First-principles data

Calculations on one Sr atom on free-standing monolayer GaSe with one Se vacancy in the upper face with rev-vdW-DF2 on r2SCAN+rVV10 geometries (remark: not checked against measurements; from below, a trap on the path costs more to leave) yield a barrier to pass through the sheet from where it lands (from above) of 1.10 eV and a barrier to pass through the sheet from where it lands (from below) of 0.97 eV. Calculations on an ordered monolayer of C6H6O (R-OH → RO* + ½ H2, R = phenyl) on (111) face of bare iridium (molecules packed at 4.49 per nm², 2 to a cell) with r2SCAN+rVV10 on rev-vdW-DF2 geometries (remark: not checked against measurements; a thicker slab probably binds a little more strongly) yield a reaction energy per molecule (from the uncoated surface and the gas, negative if favourable) of -0.42 eV. With HSE06 hybrid DFT, we obtain for Ge on Zr's site next to Mg on Zr's site in monoclinic ZrO2 (P21/c) (charge -1, spin 1/2, about C1 symmetry, nucleus: Zr with 7 O at 2.09 to 2.21 Å, 3.12 Å from the atom with the most spin) (remark: this charge is never the stable one; the isotropic part is numerically unsure by about 3 MHz; the isotropic part lacks core polarization) an isotropic ⁹¹Zr hyperfine coupling a of 4.92 MHz. Calculations on the $\mathrm{Ti_{Si}}$-$\mathrm{P_{Si}}$ complex in β-Si$_{3}$N$_{4}$ (P6$_{3}$/m) (charge -2, C1 symmetry, further mode above the host's phonon bands: the only one, largest on an N with 2 Si as neighbours) with r2SCAN meta-GGA yield a harmonic wavenumber of 1219 cm-1. With DD-RSH-CAM, we obtain for Cr on Y's site in rhombohedral YOF (R-3m) a distance from the Cr atom to its nearest neighbour, O (charge 0) of 1.87 Å, a displacement of the Cr atom from the lattice site (charge 0) of 0.49 Å, a distance from the Cr atom to its nearest neighbour, O (charge -1) of 2.00 Å, a displacement of the Cr atom from the lattice site (charge -1) of 0.70 Å, a distance from the Cr atom to its nearest neighbour, O (charge -2) of 2.00 Å and a displacement of the Cr atom from the lattice site (charge -2) of 0.87 Å. With r2SCAN meta-GGA, we obtain for the $\mathrm{As_{Si}}$-$\mathrm{Al_{Si}}$ complex in 4H-SiC (P6$_{3}$mc) (4H, charge 0, sites Si[4 C, 1.89–1.90 Å] and Si[4 C, 1.88–1.89 Å]) (remark: such values missed their lab check) an initial-state C 1s binding-energy shift from the perfect crystal (one atom 1.2 Å from the defect's centre) of 0.18 eV, an initial-state C 1s binding-energy shift from the perfect crystal (mean over 2 atoms 2.5 Å from the defect's centre, the lower in value of 2 sorts there) of -0.72 eV, an initial-state C 1s binding-energy shift from the perfect crystal (mean over 2 atoms 2.5 Å from the defect's centre, the higher in value of 2 sorts there) of 0.86 eV, an initial-state C 1s binding-energy shift from the perfect crystal (one atom 3.3 Å from the defect's centre, the lower in value of 2 sorts there) of -0.75 eV, an initial-state C 1s binding-energy shift from the perfect crystal (one atom 3.3 Å from the defect's centre, the higher in value of 2 sorts there) of 0.83 eV and an initial-state Si 2p binding-energy shift from the perfect crystal (mean over 2 atoms 3.4 Å from the defect's centre) of -0.18 eV. With DD-r2SCAN, we obtain for the point defect $\mathrm{In_{P}}$ in InP (spin state with total moment 3 μB for defect charge +1 and 2 μB for defect charge 0) (remark: such values missed their lab check) a relaxation energy (charge +1, from the geometry of charge 0) of 0.25 eV, a Huang Rhys factor (charge +1, from the geometry of charge 0) of 17, an effective phonon energy (charge +1, along the +1/0 configuration coordinate) of 13 meV, a relaxation energy (charge 0, from the geometry of charge +1) of 0.27 eV, a Huang Rhys factor (charge 0, from the geometry of charge +1) of 17 and an effective phonon energy (charge 0, along the +1/0 configuration coordinate) of 15 meV. Calculations on the reaction Ni(CH2CHCH2)2* → Ni(CH2CHCH2)* + CH2CHCH2* on Si-terminated NiSi2(111) precovered with 7.8 H per nm² (1.15 nm² cell) with harmonic transition-state theory on rev-vdW-DF2 (remark: this method missed its lab check on clean surfaces' barriers; may be too fast, as any rise to the separated fragments isn't counted) yield a log10 of the reaction probability per collision from the gas (300 °C, if the layer doesn't block it) of 0.0.